Computed values

Within optB88-vdW//rev-vdW-DF2, SiH3SiHSiH3 at the Si-terminated (111) surface of CoSi2 precovered by 1.3 iPr-amd per nm² (1.49 nm² cell, iPr-amd: N,N'-diisopropylacetamidinate) (remark: the same calculation in rev-vdW-DF2 missed its lab check on clean surfaces; an adsorbed state may be short-lived) is found to have a formation energy (against SiH4(g) and H2(g)) of -0.75 eV.

Within HSE06, an O vacancy near the interface of a SiO2 layer on the polar faces of Al0.25Ga0.75N (depth 5.8 Å in a-SiO2 from interface 2 with the N face (000-1) of Al0.25Ga0.75N, site with 2 Si neighbours, EF = EV(Al0.25Ga0.75N), referenced to isolated O2 molecules) (remark: one site in one model; a nearby site is lower; a lower state of another sort isn't counted; not converged with the cell's size; not checked against measurements) is found to have a formation energy (charge +2) of 2.72 eV.

Within rev-vdW-DF2, Ru(OH) adsorbed on Al/Ru-terminated RuAl(110) (remark: this method missed its lab check) is found to have a formation energy (against Ru(s), H2O(g) and H2(g)) of 0.68 eV.

Within optB88-vdW//rev-vdW-DF2, Ni(CH2CHCH2)Cp adsorbed on Ni-terminated δ-Ni2Si(100) (axes b < a < c) precovered with 3.8 Cl per nm² (1.05 nm² surface supercell) (remark: the same calculation in rev-vdW-DF2 missed its lab check on clean surfaces) is found to have a formation energy (against Ni(CH2CHCH2)Cp(g)) of -2.30 eV and a change in adsorption energy from the clean surface (positive if weaker) of 0.81 eV.

Within HISS, interstitial O near the interface of SiO2 on the polar faces of 4H-SiC (0.3 Å into the 4H-SiC from interface 1, the Si face, (0001), of 4H-SiC against SiO2, bonded to 1 C + 1 Si at charge 0, bonded to 2 Si at charge -2, Fermi level at the VBM of 4H-SiC, against O2 molecules) (remark: one site in one model; the defect moves or rebonds away from this site; its depth differs with its charge; not checked against measurements) is found to have a formation energy (charge -2) of 4.73 eV.

Al(hfac) adsorbed on Al/Cu-terminated θ-CuAl2(101) (hfac: hexafluoroacetylacetonate) was studied in rev-vdW-DF2 (remark: this method missed its lab check), where its formation energy (against Al(s), H2O(g), CH4(g), HF(g) and H2(g)) equals 7.10 eV.

an O vacancy near the interface of HfO2/SiO2 on Si(001) (model 2) (0.1 Å into the amorphous SiO2 from interface 3, the second interface of SiO2 with HfO2, at a site bonded to 1 Hf + 1 Si, Fermi level at the VBM of Si, against O2 molecules) was studied in HSE06 (remark: one site in one model; not checked against measurements), where its formation energy (charge 0) equals 5.72 eV.

Within optB88-vdW//rev-vdW-DF2, the Al-terminated Ni2Al3(10-11) surface with adsorbed Al(CH3CH(CH2)CH3)F (remark: the same calculation in rev-vdW-DF2 missed its lab check) is found to have a formation energy (against Al(s), CH4(g), HF(g) and H2(g)) of -0.37 eV.